According to DFT (r2SCAN), a Ga atom (bonded to 5 O; 3.23 Å from the defect) at an O vacancy holding one H (charge +1; as H on metal; the missing O was bonded to 1 In, 1 Ga and 1 Zn; nearest metals Ga at 2.1 Å, Zn at 2.1 Å, In at 2.7 Å, Ga at 2.7 Å and Zn at 3.1 Å) in amorphous In-Ga-Zn oxide (In:Ga:Zn = 1:4:1) (remark: such values missed their lab check; a learned potential made the glass) has a ⁷¹Ga quadrupolar coupling constant C_Q of 20.4 MHz and an EFG asymmetry parameter η of 0.46.

At the PBEsol on r2SCAN geometries level, interstitially incorporated Ru in amorphous ZrSiO4 (most stable site in each amorphous cell, cell-averaged) (remark: not checked against measurements; a learned potential made the glass) shows a (+/3+) level relative to the valence band maximum of 1.40 eV, a (0/+) level relative to the valence band maximum of 2.33 eV and a (−/0) level relative to the valence band maximum of 3.43 eV.

According to hybrid DFT (HSE06), a vanadium substitutional on zinc in ZnO (charge +1, spin 1, about C3v symmetry, nucleus: V with 4 O at 1.91 to 1.92 Å, part of the defect and with the most spin) (remark: not checked against measurements) has a ⁵¹V quadrupolar coupling constant of 0.00 MHz.

At the r2SCAN+rVV10 level, bare SrO-terminated tetragonal SrTiO3(001) after adsorption of 5.0 HBr per nm² (cell area 1.21 nm²) (remark: a rebuilt layer, which a real surface needn't reach; from a provisional projection) shows a mean ICOHP per H-O bond, added H with 1 O neighbors of -9.42 eV and an average covalent bond order ICOBI between H and O for newly added H bonded to 1 O of 0.75.

At the PBEsol on r2SCAN geometries level, the recoil ejection of GeH from the surface of Si0.5Ge0.5(100)-(2×1), with one H on each dimer atom (kick along the outward normal to the group GeH as a whole, which has 3 Ge-Si bonds to the surface and whose Ge lies 1.49 Å below the highest atom, 1.22 nm² cell at 0 K) (remark: not checked against measurements) shows a frozen-fragment dissociation energy for loss of neutral GeH of 6.52 eV.

According to r2SCAN+rVV10 on r2SCAN geometries, the recoil ejection of N from the surface of clean Cu(110) surface after addition of 2.8 N/nm² (0.72 nm² slab at 0 K, N launched along the outward normal from 0.02 Å below the top atom, 4 bonds to substrate Cu) (remark: the same calculation in r2SCAN missed its lab check on differences between elements' cohesive energies) has a frozen-geometry removal energy E_rem of neutral N of 4.84 eV.

According to HISS, a sulfur substitutional on oxygen in beta-Ga2O3 in C2/m (O site with 3 Ga ligands, mean bond length 1.91 Å, net spin moment 0 μB when the charge is +4 and 1 μB when it is +3, metastable geometry at charge +4) (remark: it has rearranged away from the named sites; the same atoms are lower as another defect; a lower electronic state was found; one charge is never the lowest (negative U); one vibration describes it poorly; the host also self-traps holes; such barriers missed their lab check, and real ones can be far lower) has a classical barrier for hole capture at charge state +3 (configuration-coordinate diagram) of 0.35 eV.

According to r2SCAN+rVV10, the band of the antisymmetric C-H stretch of CH3 bonded to C (mixed with the antisymmetric C-H stretch of CH2 bonded to C and Zn; 3 modes per cell) at the reacting site after the step O-H* + ZnEt2 → O-ZnEt* + C2H6 on amorphous InGaZnO4 with a surface OH density of 6.9 nm⁻² (simulation cell of 1.2 nm²) (remark: not checked against measurements; one small patch, and a learned potential made the glass; noisy force constants; the product may have lower forms) has an infrared intensity per cell for polarization perpendicular to the surface of 35 km/mol.

At the r2SCAN with semicore states level, an O atom (bonded to 3 Ga at 1.85 to 1.92 Å) in amorphous ternary oxide containing indium and gallium in a mole ratio of 1 to 5 (defect-free, melt-quenched sample 8) (remark: such values missed their lab check; a learned potential made the glass) shows a ¹⁷O quadrupolar coupling constant C_Q of 4.73 MHz.

According to DFT (PBEsol), iron hopping between interstitial positions in theta-Al2O3 (path: the lowest for long-range travel along one line, charge +3) (remark: a rival form or path lies close; not checked against measurements) has a migration volume (positive if pressure raises the barrier) of -1.1 Å^3.

At the HSE06 on r2SCAN geometries level, an O atom (bonded to 1 In and 2 Ga; 3.05 Å from the defect) at an O vacancy (charge +2; the missing O was bonded to 1 In and 2 Ga; nearest metals Ga at 2.0 Å, In at 2.0 Å, Ga at 3.0 Å, Ga at 3.1 Å and Ga at 3.5 Å) in a-InGaZnO (In:Ga:Zn = 2:3:1) (remark: such values missed their lab check; a learned potential made the glass) shows a ¹⁷O quadrupolar coupling constant C_Q of 5.43 MHz.

According to G0W0@ωB97X-D3(BJ)//ωB97X-D3(BJ), gaseous Al(NCO)3 (name: tris(isocyanato)aluminium) (remark: not checked against measurements) has an ionization energy of occupied level 2, counted from the highest, degenerate levels grouped of 11.8 eV, an ionization energy of occupied level 3, counted from the highest, degenerate levels grouped of 12.1 eV, an ionization energy of occupied level 4, counted from the highest, degenerate levels grouped of 12.4 eV, an ionization energy of occupied level 5, counted from the highest, degenerate levels grouped of 16.4 eV, an ionization energy of occupied level 6, counted from the highest, degenerate levels grouped of 17.3 eV and an ionization energy of occupied level 7, counted from the highest, degenerate levels grouped of 17.6 eV.

According to DD-PBE0 on HSE06 geometries, Sc on Hf's site next to Ta on Hf's site in monoclinic HfO2 in P21/c (charge +1, spin 1/2, about C1 symmetry, nucleus: O with 3 Hf at 2.04 to 2.18 Å, 2.72 Å from the atom with the most spin) (remark: the sign means little, as η is near 1) has a C_Q(¹⁷O) of 1.39 MHz.

According to r2SCAN on HSE06 geometries, a phosphorus substitutional on silicon neighboring a carbon-on-silicon antisite in 4H-SiC in P63mc (4H polytype, charge state 0, S = 1/2, both on quasi-cubic Si sites, approximately C1 symmetry) (remark: this charge is never the stable one) has a total spin population on the C atoms of 0.74 electrons, a total spin population on the P atoms of 0.01 electrons and a total spin population on the Si atoms of 0.26 electrons.

At the PBE0-D3(BJ)/SMD//B3LYP-D4 level, the Si etch reaction in which OH⁻(aq) accompanied by N(CH3)4⁺(aq) cleaves the Si-Si bond of the model cluster SiH(SiH3)F-SiH3 (reactants plus 3 explicit H2O, preformed etchant complex conc. 1 M, associative mechanism) (remark: this method missed its lab check) shows an overall free-energy barrier ΔG‡ (25 °C, largest climb from the reactants or any earlier minimum) of 30.9 kJ/mol and a log10 of the reaction rate per bond in 1/s from the Eyring equation at 25 °C with the preassociated etchant complex at 1 M of 7.4.

According to r2SCAN with semicore states, an O atom (bonded to 3 Ga at 1.84 to 1.98 Å) in amorphous ternary oxide containing gallium and zinc in a mole ratio of 2 to 1 (defect-free, melt-quenched sample 3) (remark: such values missed their lab check; a learned potential made the glass; the sign means little, as η is near 1) has a ¹⁷O quadrupolar coupling constant C_Q of -4.14 MHz.